DFT results

crystal & symmetry & system & method & remark & result \\
\hline
bare Cu(111) & - & ordered monolayer of the sulfonic acid C6H6O3S (R-SO3H → RSO3* + ½ H2, R = phenyl), 4.55 molecules per nm², 2 per cell & BEEF-vdW on rev-vdW-DF2 geometries & this kind of calculation missed its lab check; such changes were mostly too negative & change in work function after coating (Δφ) -2.06 eV \\
InGaZnO4 & P2/m & vacancy of In next to a vacancy of O, with its cations ordered, on the In site with 6 O neighbours at a mean 2.19 Å and the O site with 3 In + 1 Zn neighbours at a mean 2.12 Å, net spin 1 μB at charge +2 and 2 μB at charge +1, in a metastable form at charge +1 & HSE06 hybrid DFT & one charge is never the lowest (negative U); from an extrapolated curve; such barriers missed their lab check, and real ones can be far lower & electron capture barrier E_b (classical, CCD, initial charge state q = +2) 0.21 eV; non-radiative electron-capture barrier by Marcus theory, starting from charge state +2 0.23 eV; Marcus activation energy for hole capture by the defect in charge state +1 1.13 eV \\
Nb & Im-3m & Rh on Nb's site & LAK + defect scattering theory & - & Δρ_0/c in the dilute limit 2.06 μΩ cm per at.% \\
arsenic-substituted GaN in the wurtzite structure at an anion-site concentration of 2.08% & - & Ga₄₈N₄₇As periodic cell, no epitaxial constraint, relaxed lattice & DFT (PBEsol) & not checked against measurements & kt² 1.3 % \\
third intermediate in the aqueous cleavage of the Ge-Ge bond of GeF3-GeH3 (a cluster model of germanium) by F⁻ & - & 3 further explicit waters, etchant at 1 mol/L, associative path; at this point: with the bond broken and a new group on the center & ωB97M-V/SMD//B3LYP-D4 & - & IAO charge on the central Ge atom 1.91 e; IAO charge on the leaving Ge -0.38 e; WBI(Ge–O, new bond) 0.73 \\
cyclic CH(SiCl)CHCHCHCH adsorbed on Si-terminated NiSi₂(111) & - & - & rev-vdW-DF2 & - & total net Bader charge summed over the adsorbate atoms -0.97 e; ΔΦ (after minus before adsorption) at one adsorbate per 1.15 nm² -0.22 eV; wavenumber of the stiffest harmonic adsorbate mode 3109 cm^-1 \\
ruthenium metal & P6₃/mmc, #194 & Ru-site Ga at the energy barrier top for 1/3[-12-10] shear on (10-10) & RPBE on r²SCAN geometries & not checked against measurements & segregation energy at the site closest to the fault plane (negative = bound) -0.377 eV; ΔE_seg (most favorable site near the fault, negative = segregation favored) -0.582 eV \\
CH3F adsorbed on Si-terminated tetragonal MoSi2(112) & - & - & detailed balance with unit sticking on optB88-vdW//rev-vdW-DF2 & the same calculation in rev-vdW-DF2 missed its lab check on binding energies & lg(k_des/s⁻¹) at T = 200 °C 11.7; lg(k_des/s⁻¹) at T = 300 °C 12.0; lg(k_des/s⁻¹) at T = 400 °C 12.2 \\